Simulation summary

Q: What does r2SCAN meta-GGA give for YZr2Al in P4/mmm?
A: The calculated band gap E_g is 0.00 eV.

Q: What does r²SCANh give for Cd3Zn3SeTe5 in P3m1 (uniaxially strained by +3% along [0001], zero transverse strain)?
A: The calculated band gap E_g is 1.14 eV.

Q: What does HSE06 hybrid DFT give for Y3Mg in Pm-3m?
A: The calculated band gap E_g is 0.00 eV.

Q: What does SOGGA11-X give for B5N4P in I-4?
A: The calculated band gap E_g is 6.23 eV.

Task: estimate the mTASK result for InGa2AlPN3 in Pmm2.
Answer: calculated band gap E_g 0.30 eV

Q: What does DFT (PBEsol) give for AgCu5 in P4/mmm (5 GPa)?
A: The calculated band gap E_g is 0.00 eV.

Task: estimate the LAK result for TiVC2 in R-3m.
Answer: calculated band gap E_g 0.00 eV

Q: What does r2SCAN meta-GGA give for BaIr in R-3m (6 GPa)?
A: The calculated band gap E_g is 0.00 eV.

Q: What does r2SCAN meta-GGA give for TlPN2 in Fd-3m (on the lattice of CsPN2)?
A: The calculated band gap E_g is 1.40 eV.

Task: estimate the HSE06 hybrid DFT result for Ti3Ag in Pm-3n.
Answer: calculated band gap E_g 0.00 eV

Q: What does r²SCANh give for CsTlGeCl5Br in Imm2?
A: The calculated band gap E_g is 2.85 eV.

Q: What does PBEsol+DMFT give for C11b Zr2Pd (+1.5% shear, axes [110] and [001])?
A: The calculated band gap E_g is 0.00 eV.

Task: estimate the DFT-LDA result for GeSi7 in P-43m (+2.4% uniaxial strain along [111]).
Answer: calculated band gap E_g 0.20 eV

Task: estimate the DD-r²SCANH result for In2AlN3 in P-3m1 (at 6 GPa).
Answer: calculated band gap E_g 2.70 eV

Q: What does HSE06 hybrid DFT give for HgMoO4 in C2/c?
A: The calculated band gap E_g is 3.54 eV.

Q: What does DFT-LDA give for CaCo2Si2 in I4/mmm?
A: The calculated band gap E_g is 0.00 eV.